compound  case  functional  remark  bond length O-C [Å]  bond length O-Si [Å]  height above the adsorbate-free surface's top heavy atom [Å]
hydroxylated ($\bar{1}$11) surface of monoclinic ZrO$_{2}$ with 4.5 bridging OH groups per nm²  O atom (bonded to C and Si; one of 3 alike) of intact adsorbed (3-aminopropyl)triethoxysilane, coverage 0.75 per nm²  r²SCAN+rVV10  a bond of the surface opens  1.43  1.64  4.7